Calculated properties

Task: estimate the HISS result for a Cd2Zn3SSe4(100) slab (C2, #5) (13.7 Å slab).
Answer: electron affinity 4.24 eV

Task: estimate the EAM (force field) result for Au3Ag2 (I4/mmm).
Answer: elastic stiffness coefficient c44 47.44 GPa, Poisson's ratio from the Hill-averaged bulk and shear moduli 0.391, aggregate compressional wave velocity VP 3.384 km s⁻¹, transverse elastic wave velocity in the polycrystal 1.432 km s⁻¹ and Debye temperature from elastic constants 188.1 K

Q: What does GGA-PBEsol give for Rh at the Ge position (Rh_Ge) (4-fold site) in γ-germanium(IV) nitride (on 1 of 12 sublattice sites)?
A: The substitution energy is 3.70 eV.

Q: What does PET-OMAD-S (machine-learned potential) give for Ta2PtPd4 (C2/m)?
A: The volume is 15.2 Å³ per atom.